C10H8N6Se2Zn [C2/c, #15] | r2SCAN+rVV10 | atomic volume 13.0 Å3/atom
Ag3Cu7 [P4/mmm, #123] | r²SCAN | NN Cu–Cu separation 2.46 Å | dNN(Cu–Ag) 2.69 Å | NN Ag–Ag separation 2.85 Å
C16H14CdO7 [P-1] | r2SCAN+rVV10 | shear modulus μ 12.9 GPa | Young modulus 33.5 GPa | Poisson's coefficient ν 0.30 | mass per unit volume 2.11 g cm⁻³ | bulk modulus 19.7 GPa | Ranganathan–Ostoja-Starzewski anisotropy index 6.5
InBr2F [Immm] | r2SCAN+rVV10 shifted to the HSE06 gap | absorption threshold for vertical transitions at α = 1 μm⁻¹ 4.20 eV | calculated excess of the optical onset over the energy gap 0.48 eV | absorption threshold for vertical transitions at α = 10 μm⁻¹ 4.64 eV | optical absorption coefficient for vertical transitions at a wavelength of 589 nm 0.00 per μm | limiting efficiency of a 0.5-micrometre-thick solar cell based on the direct absorption spectrum 0.0 %
IrBi3O7 [Cmcm, #63] | r²SCAN | shear modulus μ 66.1 GPa | Young modulus 173 GPa | Poisson's coefficient ν 0.31 | mass per unit volume 10 g cm⁻³ | bulk modulus 150 GPa | Ranganathan–Ostoja-Starzewski anisotropy index 0.07
SrZrSi2O7 [C2] | r²SCAN | stiffness coefficient c44 85.3 GPa | stiffness coefficient c55 92.3 GPa | stiffness coefficient c66 52.2 GPa | stiffness coefficient c15 -12.2 GPa | stiffness coefficient c25 44.7 GPa | stiffness coefficient c35 20.7 GPa
InCl3 [R-3, #148] | r2SCAN+rVV10 | ΔEf -1.46 eV atom⁻¹; vs experimental value: InCl3 (C2/m): formation enthalpy -128.5 kcal/mol (298 K)
Ir2RhTi3 [P4/mmm, #123] | r²SCAN | optical reflectivity R at 450 nm 53 % | optical reflectivity R at 550 nm 53 % | optical reflectivity R at 633 nm 53 % | optical reflectivity R at 650 nm 53 %
K3BiZn2O6 [C2/m] | r²SCAN | ΔEf -1.47 eV atom⁻¹
Cr2Sr5N7 [P-1, #2] | HSE06 | calculated minimum direct energy gap 2.18 eV | calculated E_gap with SO coupling 2.16 eV
Zn3Pd4Ni [P4/mmm, #123] | r²SCAN (remark: elastically unstable) | mass per unit volume 10.4 g cm⁻³
Mg6PtIn2 [P-62m] | r²SCAN | color coordinate L* 90 | CIE a* 1 | CIE b* 1 | C* value in CIELAB color space 2